Computed values

We ran ωB97M-V/SMD//B3LYP-D4 on the aqueous cleavage of the Sn-O bond of Sn(OH)3-OSi(OH)3 (a cluster model of a silicate of Sn) by HF2⁻ (3 further explicit waters, etchant at 1 mol/L, a path on which the metal first binds the new group) (remark: this method missed its lab check; the metal has fewer neighbors than in many solids, so may react far more easily than its film; the metal may hold too few waters; ωB97M-V's barriers on metals are below measured ones; forms with a further bridge, which can be much lower, were left out) and found that its electronic part (gas phase) of the Gibbs activation barrier at 25 °C is 28.2 kJ/mol, its continuum solvation component of the Gibbs free energy barrier at 25 °C is 26.6 kJ/mol, its ZPE contribution to ΔG‡ at 25 °C is -5.5 kJ/mol, its thermal contribution to the activation enthalpy (excluding zero-point energy) at 25 °C is 1.7 kJ/mol and its −TΔS‡ at 25 °C is -5.0 kJ/mol. When the aqueous cleavage of the Si-O bond of Si((CH2)3NH2)(OH)2-OSiH3 (a cluster model of a low-k film or a silane's monolayer) by water (helped by H3PO4) (explicit solvation by 3 further H2O, 1 mol dm⁻³ etchant, by an associative mechanism) is calculated with ωB97M-V/SMD//B3LYP-D4 (remark: this method missed its lab check), the electronic part (gas phase) of the Gibbs activation barrier at 25 °C is 83.8 kJ/mol, the continuum solvation component of the Gibbs free energy barrier at 25 °C is -19.1 kJ/mol, the ZPE contribution to ΔG‡ at 25 °C is -6.7 kJ/mol, the thermal contribution to the activation enthalpy (excluding zero-point energy) at 25 °C is -4.5 kJ/mol and the −TΔS‡ at 25 °C is 12.0 kJ/mol. We ran ωB97M-V/SMD//B3LYP-D4 on the aqueous cleavage of the In-N bond of In(OH)F(H2O)-NHIn(OH)2(H2O) (a cluster model of InN) by OH⁻ (3 further explicit waters, etchant at 1 mol/L, hydrolysis) (remark: this method missed its lab check; the metal has fewer neighbors than in many solids, so may react far more easily than its film; the metal may hold too few waters; ωB97M-V's barriers on metals are below measured ones; forms with a further bridge, which can be much lower, were left out) and found that its electronic part (gas phase) of the Gibbs activation barrier at 25 °C is 38.4 kJ/mol, its continuum solvation component of the Gibbs free energy barrier at 25 °C is 28.3 kJ/mol, its ZPE contribution to ΔG‡ at 25 °C is 0.1 kJ/mol, its thermal contribution to the activation enthalpy (excluding zero-point energy) at 25 °C is -2.0 kJ/mol and its −TΔS‡ at 25 °C is 2.4 kJ/mol. We ran ωB97M-V/SMD//B3LYP-D4 on scission of the Ge–O linkage in Ge(GeH₃)₂(OH)–OGeH₃ (cluster representing the native oxide on Ge) by HF in water (explicit solvation by 3 further H2O, 1 mol dm⁻³ etchant, by an associative mechanism) (remark: this method missed its lab check) and found that its electronic part (gas phase) of the Gibbs activation barrier at 25 °C is 10.8 kJ/mol, its continuum solvation component of the Gibbs free energy barrier at 25 °C is -12.2 kJ/mol, its ZPE contribution to ΔG‡ at 25 °C is -1.4 kJ/mol, its thermal contribution to the activation enthalpy (excluding zero-point energy) at 25 °C is 0.7 kJ/mol and its −TΔS‡ at 25 °C is 52.3 kJ/mol. We ran ωB97M-V/SMD//B3LYP-D4 on the aqueous cleavage of the V-O bond of VO(OH)2-OVO(OH)2 (a cluster model of V2O5) by H2O2 (keeping its O-O bond) (3 further explicit waters, etchant at 1 mol/L, a path on which the metal first binds the new group) (remark: this method missed its lab check; the metal has fewer neighbors than in many solids, so may react far more easily than its film; the metal may hold too few waters; ωB97M-V's barriers on metals are below measured ones; forms with a further bridge, which can be much lower, were left out) and found that its electronic part (gas phase) of the Gibbs activation barrier at 25 °C is -24.9 kJ/mol, its continuum solvation component of the Gibbs free energy barrier at 25 °C is 3.7 kJ/mol, its ZPE contribution to ΔG‡ at 25 °C is 9.3 kJ/mol, its thermal contribution to the activation enthalpy (excluding zero-point energy) at 25 °C is -1.3 kJ/mol and its −TΔS‡ at 25 °C is 55.6 kJ/mol. We ran ωB97M-V/SMD//B3LYP-D4 on HO₂⁻-induced Si–O scission in Si(OSiH₃)₂(OH)-OH (a cluster mimicking SiO₂) in aqueous medium via a pathway that preserves the reagent's O–O bond (explicit solvation by 3 further H2O, 1 mol dm⁻³ etchant, by an associative mechanism) (remark: this method missed its lab check) and found that its electronic part (gas phase) of the Gibbs activation barrier at 25 °C is 79.6 kJ/mol, its continuum solvation component of the Gibbs free energy barrier at 25 °C is -6.0 kJ/mol, its ZPE contribution to ΔG‡ at 25 °C is -6.3 kJ/mol, its thermal contribution to the activation enthalpy (excluding zero-point energy) at 25 °C is 0.9 kJ/mol and its −TΔS‡ at 25 °C is -1.5 kJ/mol. We ran ωB97M-V/SMD//B3LYP-D4 on the oxidative attack of H₂O₂ on the Si–Ge bond of the Si(GeH₃)(OH)F–GeH₃ cluster model of SiGe in water (3 extra explicit H2O, [etchant] = 1 M, multistep oxidation pathway) (remark: this method missed its lab check; ωB97M-V's barriers for Ge and SiGe are far above those from measured etch rates) and found that its electronic part (gas phase) of the Gibbs activation barrier at 25 °C is -12.5 kJ/mol, its continuum solvation component of the Gibbs free energy barrier at 25 °C is 40.1 kJ/mol, its ZPE contribution to ΔG‡ at 25 °C is 0.5 kJ/mol, its thermal contribution to the activation enthalpy (excluding zero-point energy) at 25 °C is -2.2 kJ/mol and its −TΔS‡ at 25 °C is 58.0 kJ/mol. When the attack of H₃PO₄(aq) that breaks the Si–N bond of Si(OH)₃-NHSiH₃ (a cluster representing silicon nitride) (explicit solvation by 6 further H2O, 1 mol dm⁻³ etchant, by an associative mechanism) is calculated with ωB97M-V/SMD//B3LYP-D4 (remark: this method missed its lab check; ωB97M-V's Si-N barriers are far below those from measured etch rates), the electronic part (gas phase) of the Gibbs activation barrier at 25 °C is -57.4 kJ/mol, the continuum solvation component of the Gibbs free energy barrier at 25 °C is 14.4 kJ/mol, the ZPE contribution to ΔG‡ at 25 °C is 19.5 kJ/mol, the thermal contribution to the activation enthalpy (excluding zero-point energy) at 25 °C is -3.2 kJ/mol and the −TΔS‡ at 25 °C is 63.2 kJ/mol. When hydrolytic cleavage of the Si-O linkage of Si(CH₂OH)(OH)₂-OSiH₃ in neutral water (cluster model, low-k film or silane monolayer) (neat H₂O, associative path, 3 added explicit H₂O) is calculated with ωB97M-V/SMD//B3LYP-D4 (remark: this method missed its lab check), the electronic part (gas phase) of the Gibbs activation barrier at 25 °C is -1.9 kJ/mol, the continuum solvation component of the Gibbs free energy barrier at 25 °C is 12.0 kJ/mol, the ZPE contribution to ΔG‡ at 25 °C is 16.8 kJ/mol, the thermal contribution to the activation enthalpy (excluding zero-point energy) at 25 °C is -8.1 kJ/mol and the −TΔS‡ at 25 °C is 62.3 kJ/mol. When the aqueous cleavage of the Si-N bond of SiF2-NH in the ring SiF2NH(SiH2NH)3 (a cluster model of silicon nitride) by F⁻ (3 further explicit waters, etchant at 1 mol/L, associative path) is calculated with ωB97M-V/SMD//B3LYP-D4 (remark: this method missed its lab check; ωB97M-V's Si-N barriers are far below those from measured etch rates), the electronic part (gas phase) of the Gibbs activation barrier at 25 °C is 96.8 kJ/mol, the continuum solvation component of the Gibbs free energy barrier at 25 °C is -32.2 kJ/mol, the ZPE contribution to ΔG‡ at 25 °C is -0.7 kJ/mol, the thermal contribution to the activation enthalpy (excluding zero-point energy) at 25 °C is -1.3 kJ/mol and the −TΔS‡ at 25 °C is 1.7 kJ/mol. When the cleavage by HF with H₃PO₄ of the Si–N bond of Si(OSiH₃)₂(NH₂)–NHSiH₃, a silicon oxynitride cluster, in aqueous medium (3 extra explicit H2O, [preassociated etchant] = 1 M, associative mechanism) is calculated with ωB97M-V/SMD//B3LYP-D4 (remark: this method missed its lab check; probably overstates the barrier, as another protonated group would leave first; ωB97M-V's Si-N barriers are far below those from measured etch rates), the electronic part (gas phase) of the Gibbs activation barrier at 25 °C is 196.3 kJ/mol, the continuum solvation component of the Gibbs free energy barrier at 25 °C is -114.7 kJ/mol, the ZPE contribution to ΔG‡ at 25 °C is -4.7 kJ/mol, the thermal contribution to the activation enthalpy (excluding zero-point energy) at 25 °C is 3.1 kJ/mol and the −TΔS‡ at 25 °C is -8.8 kJ/mol. We ran ωB97M-V/SMD//B3LYP-D4 on aqueous Sc-N scission with H₃PO₄ as the etching species (ScF₂(H₂O)-NHSc(OH)₂(H₂O) cluster for ScN) (extra explicit waters: 3, etchant: 1 M, path: new group binds to the metal first) (remark: this method missed its lab check; the metal has fewer neighbors than in many solids, so may react far more easily than its film; the metal may hold too few waters; ωB97M-V's barriers on metals are below measured ones; forms with a further bridge, which can be much lower, were left out) and found that its electronic part (gas phase) of the Gibbs activation barrier at 25 °C is -65.5 kJ/mol, its continuum solvation component of the Gibbs free energy barrier at 25 °C is 131.5 kJ/mol, its ZPE contribution to ΔG‡ at 25 °C is -6.7 kJ/mol, its thermal contribution to the activation enthalpy (excluding zero-point energy) at 25 °C is -1.5 kJ/mol and its −TΔS‡ at 25 °C is 3.2 kJ/mol. When the aqueous cleavage of the Nb-N bond of NbO(OH)2-NHNbO(OH)2 (a cluster model of the oxidised surface of a nitride of Nb) by HF with H3O⁺ (3 further explicit waters, etchant at 1 mol/L, its parts already together, a path on which the metal first binds the new group) is calculated with ωB97M-V/SMD//B3LYP-D4 (remark: this method missed its lab check; the metal has fewer neighbors than in many solids, so may react far more easily than its film; the metal may hold too few waters; ωB97M-V's barriers on metals are below measured ones; forms with a further bridge, which can be much lower, were left out), the electronic part (gas phase) of the Gibbs activation barrier at 25 °C is 19.5 kJ/mol, the continuum solvation component of the Gibbs free energy barrier at 25 °C is 18.3 kJ/mol, the ZPE contribution to ΔG‡ at 25 °C is -5.8 kJ/mol, the thermal contribution to the activation enthalpy (excluding zero-point energy) at 25 °C is 0.2 kJ/mol and the −TΔS‡ at 25 °C is -3.0 kJ/mol. We ran ωB97M-V/SMD//B3LYP-D4 on bond-breaking attack by aqueous F⁻, with NH₄⁺ present, on the Si–O bond of the low-k SiOCH model cluster Si(CH₃)₂(OH)–OSi(OH)₃ (3 extra explicit H2O, [preassociated etchant] = 1 M, associative mechanism) (remark: this method missed its lab check) and found that its electronic part (gas phase) of the Gibbs activation barrier at 25 °C is 0.3 kJ/mol, its continuum solvation component of the Gibbs free energy barrier at 25 °C is -9.7 kJ/mol, its ZPE contribution to ΔG‡ at 25 °C is 16.6 kJ/mol, its thermal contribution to the activation enthalpy (excluding zero-point energy) at 25 °C is -5.1 kJ/mol and its −TΔS‡ at 25 °C is 67.2 kJ/mol. When OH⁻ attack on a WO₂(OH)-OWO₂OH cluster representing WO₃ with W–O bond rupture in aqueous medium (reactants plus 6 explicit H2O, etchant conc. 1 M, hydrolysis route) is calculated with ωB97M-V/SMD//B3LYP-D4 (remark: this method missed its lab check; the metal has fewer neighbors than in many solids, so may react far more easily than its film; the metal may hold too few waters; ωB97M-V's barriers on metals are below measured ones; forms with a further bridge, which can be much lower, were left out), the electronic part (gas phase) of the Gibbs activation barrier at 25 °C is 64.5 kJ/mol, the continuum solvation component of the Gibbs free energy barrier at 25 °C is -24.0 kJ/mol, the ZPE contribution to ΔG‡ at 25 °C is -4.2 kJ/mol, the thermal contribution to the activation enthalpy (excluding zero-point energy) at 25 °C is -0.8 kJ/mol and the −TΔS‡ at 25 °C is 1.2 kJ/mol. When the oxidation by aqueous H₂SO₅ of the Si–Si bond in silicon modeled as a SiF₃–SiH₃ cluster (1 mol dm⁻³ preassociated etchant, 3 further water molecules treated explicitly, oxidation in more than one elementary step) is calculated with ωB97M-V/SMD//B3LYP-D4 (remark: this method missed its lab check), the electronic part (gas phase) of the Gibbs activation barrier at 25 °C is 14.7 kJ/mol, the continuum solvation component of the Gibbs free energy barrier at 25 °C is 5.0 kJ/mol, the ZPE contribution to ΔG‡ at 25 °C is -0.2 kJ/mol, the thermal contribution to the activation enthalpy (excluding zero-point energy) at 25 °C is 0.0 kJ/mol and the −TΔS‡ at 25 °C is 53.6 kJ/mol.